DFT results

Crystal, Symmetry, System, Theory, Remark, Result
"Si0.5Ge0.5(100)-(2×1), with one H on each dimer atom", -, "etch step (*Si)2(*SiH)GeH + F2(g) → (*Si)2GeHF + *SiHF (F2 breaking the Ge-Si dimer bond), at a site where one Ge atom starts bonded to H at 1.54, Si at 2.40, Si at 2.41, Si at 2.44 Å, 1.22 nm² cell", r2SCAN+rVV10, one random arrangement of the alloy, "ΔE_ZPE for the reaction, from isolated reactants to product 0.08 eV"
gas-phase dissociative ionization e⁻ + GaMeF2 → GaMeF + F⁺ + 2 e⁻, -, -, PBE0-D3(BJ)//ωB97X-D3(BJ), not checked against measurements, thermochemical threshold at 0 K 22.75 eV
SiMe2(NMe2)2 adsorbed on bare monoclinic HfO2(-111), -, "coverage 0.76 per nm², reacted: split into SiC4H12N (on Hf and O) and C2H6N (on Hf), 1 Si-N bond opened", r2SCAN+rVV10, not checked against measurements; other products may be lower, "reaction energy for chemisorption from the gas, with reaction at the surface (negative = exothermic) -2.72 eV"
diamond cubic Si, Fd-3m, "C on Si's site next to interstitial F, in its lowest form at each charge", HSE06, -, "thermodynamic transition level ε(+1/-1) relative to the valence band maximum at a hydrostatic volumetric strain of -1.5% 0.833 eV; thermodynamic transition level ε(+1/-1) relative to the valence band maximum at a hydrostatic volumetric strain of +1.5% 0.891 eV; charge transition level ε(+1/-1) relative to the VBM at -2% biaxial strain in the (001) plane, most favorable defect orientation 0.731 eV; charge transition level ε(+1/-1) relative to the VBM at +2% biaxial strain in the (001) plane, most favorable defect orientation 0.762 eV; (+1/-1) charge transition level above the VBM at -1% strain under uniaxial stress along [110], most favorable defect orientation 0.797 eV; (+1/-1) charge transition level above the VBM at +1% strain under uniaxial stress along [110], most favorable defect orientation 0.857 eV"
one copper atom incorporated on the cobalt sublattice of CoSi at 4.3 Å below the Co/Si-terminated (100) face, -, -, RPBE on rescaled rev-vdW-DF2 geometries, the same calculation in rev-vdW-DF2 missed its lab check on pure metals; the clean slab may be magnetic, Cu-on-Co substitutional formation energy E_form with chemical potentials from the elemental solids (Co ferromagnetic) 1.22 eV
4H-SiC, P63mc, "Al on Si's site, 4H polytype, charge 0, spin 1/2, on the hexagonal site of Si, about C1 symmetry, nucleus: C with 4 Si at 1.88 to 1.90 Å, 3.01 Å from the atom with the most spin", DD-PBE0 on HSE06 geometries, the cell is far too small for this state; sensitive to the k-mesh, spin-up minus spin-down electron count in the atom's Voronoi cell 0.049 electrons
Co substituting for Ni at the (110) twin boundary in MnP-type NiSi, -, 1.47 solute atoms per nm², r²SCAN, not checked against measurements; the solute's site lies off the boundary plane, "segregation energy at the most favourable site relative to the corresponding bulk NiSi site, negative if bound -0.01 eV"
vacuum-separated ZrO2 (100) slab containing 8 cation planes and constructed from the tetragonal structure (space group P42/nmc), -, "planes indexed in a 3.6 × 3.6 × 5.2 Å lattice, strained by -3% along both in-plane axes, bare surfaces", PBEsol on r2SCAN+rVV10 geometries, "not checked against measurements; the film left that phase as it relaxed, and what it became depends on the search", "(E_slab − N·E_bulk)/(2A), with E_bulk at the same strain as the slab 1.240 J/m^2; formation energy from unstrained monoclinic (P21/c) bulk 463.4 meV per cation; absolute electrostatic potential energy difference between the vacuum regions on either side of the slab 0.00 eV"
"Sc- and Ta-codoped o-Hf0.5Zr0.5O2 (Pca2₁), Sc at 3.12% and Ta at 3.12% of the cation sublattice", -, "stress-free, Hf15Zr15ScTaO64 SQS supercell, one configuration", HSE06, not checked against measurements, mean optical dielectric constant 4.57
MoH2 adsorbed on Si-terminated Mo3Si(110), -, -, rev-vdW-DF2, this method missed its lab check, ΔEf vs. Mo(s) and H2(g) 0.55 eV
"lutetium-doped AlN, hexagonal BN-like polymorph with planarity enforced, 33.3% cation-site doping", -, "Al32Lu16N48 SQS supercell, one configuration, coherent with wurtzite (0001) at -1% biaxial strain", r2SCAN+rVV10, not checked against measurements, unit-cell parameter a 3.278 angstrom; c-axis lattice parameter 4.774 angstrom
"SiO2 (amorphous, Si-CH3 coverage 4.1 nm⁻²)", -, "etch step (*O)3Si(CH3) + HF(g) + NH3(g) → (*O)2SiF(CH3) + *OH + NH3(g) (HF breaking the Si-O back bond, with NH3 as the proton's relay), initial d(Si-O) = 1.61, 1.64, 1.66 Å and d(Si-C) = 1.84 Å at the reacting Si, 1.66 Å bond broken, cell area 1.45 nm²", RPBE//r2SCAN+rVV10, not checked against measurements; may include the release of crowding strain; one patch of a glass that a learned potential made; one site of one small amorphous model, net energy change from isolated reactants to isolated products -1.70 eV; ΔE_rxn from isolated reactants to adsorbed products (before desorption) -1.91 eV
"In-Ga-Zn oxide (amorphous, 3:1:2 metal atomic ratio)", -, "O atom (bonded to 1 In and 3 Zn at 1.95 to 2.25 Å), quenched sample no. 1, free of defects", r2SCAN with semicore states, such values missed their lab check; a learned potential made the glass, electric quadrupole coupling constant C_Q of the O-17 nucleus 1.50 MHz
an interstitial O2 molecule in amorphous In-Ga-Zn oxide (In:Ga:Zn = 1:2:1), -, "at a site beside a void where it rests at charge 0 as a triplet O2 molecule, with O bonded to Zn at 2.37 Å, and O bonded to no metal, Fermi level at the conduction band minimum, against O2 gas", HISS, "a learned potential made the glass; not checked against measurements, and a related check on crystals missed; without dispersion; one site in one model; includes a lasting rearrangement of the glass", "defect formation energy, q = 0 1.04 eV; defect formation energy, q = -1 -0.06 eV; defect formation energy, q = -2 -1.22 eV"
TiAl3, "I4/mmm, #139", one F atom captured by the Ti monovacancy, RPBE on rescaled r2SCAN geometries, not checked against measurements, log₁₀(N_vac/N_host) for a trapped F fraction of 0.5 at T = 100 °C -22.8; log₁₀(N_vac/N_host) for a trapped F fraction of 0.5 at T = 400 °C -13.2; log₁₀(N_vac/N_host) for a trapped F fraction of 0.5 at T = 800 °C -8.7
amorphous HfO2 between Ti3AlC(001) electrodes, -, Al atom (bonded to 7 Ti at 2.73 to 2.89 Å and 2 Hf at 2.76 to 3.02 Å; in the electrode's outer plane) in a stack, PBEsol ΔSCF on r2SCAN geometries, atoms' shifts narrowly missed their lab check; one small model of the interface; the stack's own moments are left out, "aluminum 2p photoelectron binding energy Eb below the Fermi level, calibrated to one experimental reference line 71.99 eV"
amorphous-phase InGaZnO4, -, "O vacancy (charge +1; the missing O was bonded to 3 In and 1 Zn; nearest metals In at 1.8 Å, Zn at 1.9 Å, In at 2.5 Å, In at 2.6 Å and Ga at 3.5 Å)", r²SCAN, not checked against measurements; a learned potential made the glass; this form is never the stable one in HSE06, "root-mean-square width of the entire electron spin resonance spectrum arising from indium, gallium and hydrogen hyperfine interactions 304.3 mT; standard deviation σ of the entire In, Ga and H hyperfine pattern in ESR after removing the nucleus with the largest contribution 5.6 mT; fractional spin participation ratio in a supercell of approximately 170 atoms 0.044"
isolated Li⁰–Tc⁰ atom pair, -, "energy: CM frame, scattering: classical, potential: repulsive part, state: lowest found", scalar-relativistic r2SCAN, not checked against measurements, σm at 100 eV 1.92 Å²; σm at 300 eV 1.01 Å²; σm at 1000 eV 0.443 Å²; σm at 3000 eV 0.170 Å²
gaseous ZnH(NEt2), -, name: (diethylamido)hydridozinc, PBE0-D3(BJ)//ωB97X-D3(BJ), not checked against measurements, vertical IP 7.42 eV; first adiabatic ionization energy 7.23 eV
surface reaction CH3C(CH2)(CH3)N_ads → CH3C(CH3)N_ads + CH2_ads over Mo(321), -, -, rev-vdW-DF2, -, "breaking C–C bond length in the transition state 2.11 angstrom; absolute value of the transition-state imaginary frequency, frozen slab 311 cm^-1; Q_ads^TS (Bader, net) -1.43 e; zero-point energy correction to the forward activation energy -0.09 eV"
"the aqueous conversion of [Sc(OH)2(H2O)4]⁺ (octahedral, singlet) to [Sc(OH)2(H2O)3]⁺ (trigonal bipyramidal, singlet)", -, balanced by liquid water, ωB97M-V/SMD//B3LYP-D4 with no outer waters, not checked against measurements; a structure keeps a stray imaginary mode, change in standard Gibbs free energy at 25 °C 13.4 kJ/mol
gas-phase reaction AlCl2F → AlCl2 + F, -, -, optB88-vdW//PBE0-D3(BJ), not checked against measurements, enthalpy of reaction at 298 K 637.3 kJ/mol
SrCu2Si2, I4/mmm, r2SCAN structure, GGA-PBEsol, -, ballistic conductance per unit area across the (001) plane 0.675 ×10¹⁵ S/m²; ballistic conductance per unit area across the (100) plane 0.563 ×10¹⁵ S/m²; ballistic conductance per unit area across the (110) plane 0.551 ×10¹⁵ S/m²; ballistic conductance per unit area across the (101) plane 0.586 ×10¹⁵ S/m²; ballistic conductance per unit area across the (111) plane 0.563 ×10¹⁵ S/m²
CoCl2_ads + SiH3_ads → CoCl_ads + SiH3Cl_ads over Co(0001), -, -, RPBE//rev-vdW-DF2, no saddle was found on the path; a reactant or product has no intact minimum, energy barrier of the proposed pathway from the isolated adsorbed reactants 1.07 eV